DFT results

When a Zn atom (bonded to 4 O; 3.74 Å from the defect) at an O vacancy holding one H (charge +1; as H on metal; the missing O was bonded to 1 In, 1 Ga and 1 Zn; nearest metals Ga at 1.8 Å, Zn at 2.1 Å, In at 2.4 Å, Zn at 3.0 Å and Ga at 3.5 Å) in amorphous InGaZnO4 is calculated with LAK on r2SCAN geometries (remark: such values missed their lab check; a learned potential made the glass; includes a lasting rearrangement of the glass), the ⁶⁷Zn C_Q is -16.4 MHz.